## monoclinic HfO2, scandium at the hafnium position adjacent to scandium at the hafnium position (ScHf–ScHf), charge -1, spin 1/2, about C1 symmetry, nucleus: O with 2 Sc at 2.14 to 2.17 Å and 1 Hf at 2.21 Å, with the most spin
DD-PBE0 on HSE06 geometries results
remark: this charge is never the stable one
¹⁷O A_iso: -40.8 MHz
¹⁷O anisotropic hfi parameter (A∥ − a)/2: -124 MHz
¹⁷O nuclear quadrupole coupling e²Qq/h: -15.0 MHz
Voronoi atomic spin population ρ: 0.847 electrons